{"formula": "Co-Al compound CoAl", "sg": "R-3m, #166", "case": "(10-11) face, 4.7 Å thick film", "xc": "PBE", "net moment [μB per atom]": 0.66}
{"formula": "silver tin antimonide Ag12Sn3Sb", "sg": "Pmm2, #25", "case": "neutral Sn vacancy (site 1 of 3), 32-atom host supercell, chemical potentials taken from the elemental phases", "xc": "r²SCAN", "remark": "doubtful", "defect formation energy [eV]": 1.06}